Calculated properties

formula & space group & theory & result \\
\hline
Mg4Ga15Al & P4/mmm & r²SCAN & spectral width of the hyperbolic regime 0.00 eV; interband ε$_2$ averaged over 800–2500 nm 102 \\
LuBr2Cl & C2/m & r2SCAN+rVV10 & 5d orbital population per Lu atom (occupied states) 1.8; 4f orbital population per Lu atom (occupied states) 14; Lu 4f-band center vs. VBM (occupied states) -3.33 eV; 4p orbital population per Br atom (occupied states) 5.3; Br 4p-band center vs. VBM (occupied states) -1.36 eV; 3p orbital population per Cl atom (occupied states) 5.4 \\
La2MgZrO & P4/mmm & r²SCAN & imaginary part of the interband dielectric function at 0.5 eV 53; imaginary part of the interband dielectric function at 0.75 eV 35; imaginary part of the interband dielectric function at 1 eV 30; imaginary part of the interband dielectric function at 1.25 eV 26; imaginary part of the interband dielectric function at 1.5 eV 21; imaginary part of the interband dielectric function at 2 eV 25 \\
CoNaK$_2$H$_6$ & Fm-3m & r2SCAN shifted to the HSE06 gap & zero-frequency electronic refractive index 1.73; high-frequency dielectric constant ε$_∞$ 2.99; refractive index at 589 nm 1.76; Abbe no. 32; threshold energy for direct absorption of 1 per micrometer 5.77 eV; computed optical absorption onset relative to E$_g$ 1.74 eV \\
Au$_2$Pd$_2$Nb & C2/m & r²SCAN & interband ε$_2$ averaged over 800–2500 nm 32 \\
Rb3NbF7 & Cm & r²SCAN & volume magnetization μ$_{0M}$ 0.054 T \\
NiK$_3$O$_2$ & P4$_2$/mnm & r²SCAN & electron effective mass m$_n$* (density of states) 5.2 m0; CB effective density of states at 300 K 3e+20 per cm³; gap to the next-higher conduction band in the same spin channel 0.00 eV; energy separation to the opposite-spin conduction band minimum 0.55 eV; hole effective mass m$_h$* 31 m0; hole density-of-states effective mass 21 m0 \\
Ga$_9$Ir$_2$Sc$_3$ & Immm & r²SCAN & reflectance at 450 nm 53 %; reflectance at 550 nm 57 %; reflectance at 633 nm 54 %; reflectance at 650 nm 54 % \\
ordered In$_{0.5}$Al$_{0.5}$N & Pmc2$_1$ & r²SCAN & electron effective mass m$_n$* (density of states) 0.20 m0; CB effective density of states at 300 K 2.3e+18 per cm³; energy separation to the next conduction band 2.48 eV; hole effective mass m$_h$* 1.1 m0; hole density-of-states effective mass 2.0 m0; VB effective density of states at 300 K 7e+19 per cm³ \\
ScPt2 & I41/amd & r²SCAN & shortest Sc–Pt distance 2.74 Å \\
Y3Rh2PdIn3 & P-62m & r²SCAN & G-modulus 32.1 GPa; Young modulus 87.1 GPa; transverse contraction ratio 0.36; D$_{calc}$ 8.00 g cm⁻³; bulk modulus 103 GPa; universal anisotropy index A^U 0.71 \\
MnTaTe4 & C2/m & r2SCAN+rVV10 & plasma energy ħω_p 2.72 eV; root mean square (RMS) electron velocity on the Fermi surface 4.58 ×10⁵ m/s; ρλ 32.6 ×10⁻¹⁶ Ω m²; ħω_p,min 1.96 eV; max. plasma freq. 3.14 eV; resistivity–mean free path product along the best axis 25.8 ×10⁻¹⁶ Ω m² \\